DFT results

the Σ7 (321)[-111] symmetric tilt grain boundary in rock-salt MgO was studied in r2SCAN (remark: from thin grains and few k-points, so it can be tenths of an eV off; the two grains' band edges are offset, which narrows the gap), where its calculated band-gap energy equals 3.76 eV.